{"formula": "AgCd2GaS4", "sg": "Pmn21", "case": "Ti substituting for Ga, 1 in 4", "xc": "r²SCAN", "net spin moment of the cell [μB]": 1, "largest spin moment on one atom [μB]": 0.803}
{"formula": "triclinic HfZr2Se2Te4", "sg": "P1, #1", "case": "Sb substitutional on Te (Sb_{Te}) (site 1 of 4), site fraction 1/16", "xc": "r²SCAN+D3(BJ)", "substitution energy [eV]": 1.53}
{"formula": "Pd6AuSn12", "sg": "R-3", "case": "neutral Au interstitial, 38-atom cell, from the pure elements", "xc": "TM", "remark": "doubtful: it includes the strain energy of another functional's geometry", "formation energy [eV]": -1.88}
{"formula": "triclinic Cd4Sn5GeO16", "sg": "P-1, #2", "case": "neutral O vacancy (V_{O}) (site 8 of 8), 26-atom simulation cell", "xc": "HSE06", "mean outward shift of the defect site's first shell of neighbours [Å]": -0.127, "largest shift of a host atom [Å]": 0.737}
{"formula": "Hf2TiSe4Te2", "case": "neutral Se vacancy (V_{Se}) (site 2 of 4) in a sheet, 27-atom simulation cell", "xc": "MS-PBEl", "remark": "doubtful", "work function [eV]": 4.68}
{"formula": "n = 2 Ruddlesden–Popper Sr3Ti2O7", "case": "Bi substitutional on Ti (Bi_{Ti}), site fraction 1/8", "xc": "ωB97X", "remark": "doubtful", "net spin moment of the cell [μB]": 0.500, "largest spin moment on one atom [μB]": 0.127}
{"formula": "cubic Rb2AgNiF6", "sg": "Fm-3m, #225", "case": "(110) surface, 11.9 Å thin film", "xc": "HSE06", "largest spin moment on one atom [μB]": 1.296}
{"formula": "gamma-trisilicon tetranitride", "case": "Nb substitutional on Si (Nb_{Si}) (6-fold site), with 4.17% niobium", "xc": "r²SCAN", "lattice constant a [Å]": 7.788, "mean distance from the doped site to its 6 nearest neighbours [Å]": 2.061, "change in volume per atom [%]": 2.261}
{"formula": "orthorhombic SrGaSb", "sg": "Pnma, #62", "case": "(010) surface, 9.7 Å thin film", "xc": "r²SCAN", "ionization energy [eV]": 3.63}
{"formula": "magnesium metasilicate post-perovskite", "case": "Pt substitutional on Si (Pt_{Si}), site fraction 1/6", "xc": "DD-RSH-CAM", "computed widest gap near the Fermi level [eV]": 6.665, "computed gap between filled and empty levels [eV]": 6.665, "measured": "undoped MgSiO3 (enstatite, Pbca): band gap = 8.8 eV (300 K, normal-incidence specular reflectance)"}
{"formula": "SrS3", "sg": "Aea2", "case": "(010) surface, 16.1 Å film", "xc": "MACE-MPA-0 (machine-learned potential)", "surface energy [J/m²]": 0.25}
{"formula": "hexagonal Sr2PdCuAs2", "sg": "P-6m2, #187", "case": "La substitutional on Sr (La_{Sr}), site fraction 1/8", "xc": "HSE06", "remark": "doubtful", "substitution energy [eV]": -1.11}
{"formula": "Nb8Au", "sg": "I4/mmm", "case": "(110) surface, 13.7 Å film", "xc": "r²SCAN+SOC", "work function [eV]": 4.51}
{"formula": "monoclinic Ag2InGaSe2Te2", "sg": "C2, #5", "xc": "HSEsol", "computed band gap [eV]": 1.02}
{"formula": "Ba2AuSb", "sg": "P4/mmm", "xc": "HSE06", "density of states within about 0.4 eV of the Fermi level [states/eV per atom]": 0.281, "shear modulus (Hill average) [GPa]": 18.43, "Young's modulus (Hill average) [GPa]": 46.42, "elastic constant C11 [GPa]": 54.73, "elastic constant C12 [GPa]": 20.45, "elastic constant C13 [GPa]": 19.74}
{"formula": "tetragonal SrRh4Si3", "sg": "P4/mmm, #123", "case": "neutral Sr interstitial (Sr_{i}), 32-atom simulation cell", "xc": "LDA", "density of states within about 0.4 eV of the Fermi level [states/eV per atom]": 0.411}
{"formula": "trigonal Ag8Cu", "sg": "P-3m1, #164", "case": "neutral Cu interstitial (Cu_{i}), 36-atom supercell, Ag-rich conditions", "xc": "WC", "remark": "doubtful: it includes the strain energy of another functional's geometry", "formation energy [eV]": 0.98}
{"formula": "orthorhombic Ca2Ni", "sg": "Cmcm, #63", "case": "(001) surface, 4.0 Å thin film", "xc": "MACE-MPA-0 (machine-learned potential)", "surface energy [J/m²]": 0.56}
{"formula": "tetragonal Ca2YAg", "sg": "P4mm, #99", "case": "(110) surface, 5.2 Å thin film", "xc": "r²SCAN", "surface energy [J/m²]": 0.65}
{"formula": "monoclinic NiPtBi3", "sg": "P21/m, #11", "xc": "HSE06", "formation energy [eV per atom]": -0.15}
{"formula": "Ca2Rh6B", "sg": "Fm-3m", "case": "neutral Rh vacancy, 36-atom cell", "xc": "r²SCAN", "mean outward shift of the defect site's first shell of neighbours [Å]": 0.002, "largest shift of a host atom [Å]": 0.182}
{"formula": "Ag11AuSn4", "sg": "Pmmm", "case": "middle pair", "xc": "r²SCAN+D3(BJ)", "density of states within about 0.4 eV of the Fermi level [states/eV per atom]": 0.276}
{"formula": "W4Sn2TeS7Se4", "sg": "P1", "xc": "rev-vdW-DF2", "density of states within about 0.4 eV of the Fermi level [states/eV per atom]": 0.276, "energy of mixing from W2SnS4Se2 and W2SnTe4Se2 in the Cm structure [meV/atom]": 1.487}
{"formula": "hexagonal SrZn5", "sg": "P6/mmm, #191", "case": "Pd substitutional on Zn (Pd_{Zn}) (6-fold site), site fraction 1/30", "xc": "WC", "density of states within about 0.4 eV of the Fermi level [states/eV per atom]": 0.397}